crystal	space group	theory	result
La2IrZnC	P4/mmm	DFT (r2SCAN)	interband imaginary permittivity ε″ at 3 eV 7.5; interband imaginary permittivity ε″ at 5 eV 7.0
MgCd(NO2)4·2H2O	#15	hybrid DFT (HSE06)	computed direct band gap 4.56 eV; computed Eg^SOC 4.53 eV